First-principles data

Q: What does HSE06+D3(BJ) give for the point defect Va_Ti (q = 0) (site 2 of 2) in Ti2Mo2SSe7 (P3m1, #156) (relative to the pure elements, supercell of 36 atoms) (remark: doubtful: it includes the strain energy of another functional's geometry)?
A: The defect formation enthalpy ΔHf is 5.58 eV.

Q: What does PBEsol give for the point defect Va_Se (q = 0) (site 2 of 4) in Pb6SSe4Te (P1, #1) (relative to the pure elements, supercell of 36 atoms) (remark: doubtful: it relaxed to a cell whose proportions differ from the given one's by over 8%)?
A: The defect formation enthalpy ΔHf is 2.22 eV.

Task: estimate the PBEsol result for the point defect Zr_Au (q = 0) in ZrAuIn (P63/mmc, #194) (relative to the pure elements, supercell of 36 atoms).
Answer: defect formation enthalpy ΔHf 1.70 eV

Task: estimate the LDA result for a neutral Cu interstitial in Si11C (P-4m2) (48-atom cell, Si-rich) (remark: doubtful: it includes the strain energy of another functional's geometry).
Answer: defect formation enthalpy ΔHf 1.43 eV

Task: estimate the HSE06 result for a neutral vanadium-on-Cr antisite (next to 8 Cr) in V3Cr5 (Im-3m, #229) (32-atom cell, Cr-rich growth conditions) (remark: doubtful: it includes the strain energy of another functional's geometry).
Answer: defect formation enthalpy ΔHf -2.62 eV

Q: What does PET-OMAD-S (machine-learned potential) give for the point defect Va_S (q = 0) in In6Se3S2 (C2/m, #12) (relative to the pure elements, supercell of 33 atoms)?
A: The defect formation enthalpy ΔHf is 1.45 eV.

Q: What does PBEsol give for the point defect Va_Mg (q = 0) in MgIn2HfO6 (R3, #146) (relative to the pure elements, supercell of 40 atoms)?
A: The defect formation enthalpy ΔHf is 9.25 eV.

Task: estimate the HSE06 result for a neutral Se vacancy (site 2 of 3) in La3MnGaSe7 (P63) (24-atom cell, from the pure elements) (remark: not the ground state; doubtful: it includes the strain energy of another functional's geometry).
Answer: defect formation enthalpy ΔHf 2.44 eV

Task: estimate the PBEsol result for the point defect Va_S (q = 0) in BaZnOS (Pca21, #29) (relative to the pure elements, supercell of 32 atoms).
Answer: defect formation enthalpy ΔHf 3.39 eV

Q: What does r2SCAN give for the point defect Y_Pt (q = 0) (site 1 of 4) in Y3Pt8Cu (Cm, #8) (relative to the pure elements, supercell of 36 atoms) (remark: doubtful: it includes the strain energy of another functional's geometry)?
A: The defect formation enthalpy ΔHf is 0.38 eV.

Task: estimate the BEEF-vdW result for the point defect Sc_Ga (q = 0) in ordered ScIn0.8Ga0.2 (P4/mmm, #123) (relative to the pure elements, supercell of 40 atoms) (remark: doubtful: it includes the strain energy of another functional's geometry).
Answer: defect formation enthalpy ΔHf 1.46 eV

Task: estimate the HSE06 result for the point defect Va_Tl (q = 0) in Cs4TlBi3 (Pmm2, #25) (relative to the pure elements, supercell of 32 atoms) (remark: doubtful: it includes the strain energy of another functional's geometry).
Answer: defect formation enthalpy ΔHf 0.90 eV

Q: What does GAM give for the point defect Va_Ge (q = 0) in GeSi2 (P63/mmc, #194) (36-atom cell, Si-rich growth conditions) (remark: doubtful: it includes the strain energy of another functional's geometry)?
A: The defect formation enthalpy ΔHf is 2.28 eV.

Task: estimate the r2SCAN-L result for the point defect Va_C (q = 0) (site 4 of 5) in Si6C5Ge (Pm, #6) (relative to the pure elements, supercell of 24 atoms) (remark: doubtful: it includes the strain energy of another functional's geometry).
Answer: defect formation enthalpy ΔHf 3.08 eV

Q: What does SevenNet-0 (machine-learned potential) give for the point defect Va_Br (q = 0) in Cs2PtCl2Br2 (Pmm2, #25) (relative to the pure elements, supercell of 28 atoms)?
A: The defect formation enthalpy ΔHf is 1.66 eV.

Task: estimate the optPBE-vdW result for the point defect Va_P (q = 0) (site 3 of 3) in Ga3AlNP3 (R3m, #160) (relative to the pure elements, supercell of 32 atoms) (remark: doubtful: it includes the strain energy of another functional's geometry).
Answer: defect formation enthalpy ΔHf 2.61 eV